First-principles data

DFT (r2SCAN) gives Bi3O4F2 (space group P42/mnm) (element: Bi) a mean Bi 4f7/2 core-level shift due to screening of 0.54 eV.